Simulation summary

With mBEEF, we obtain for BeO (space group P42/mnm) a hole mass (harmonic mean over directions) of 1.223 m_e and a median energy of the optical transitions of 15.47 eV.
Calculations on CaGaF5 (calcium gallium fluoride) (space group #71) with r²SCANh yield a calculated band gap of 8.01 eV.
With OFR2, we obtain for intermetallic ZnPd2Ag (space group #225) a formation energy of -0.30 eV/atom.
Calculations on Sr2Ge3Se8 (space group #12) with HSE yield a formation energy of -0.68 eV/atom.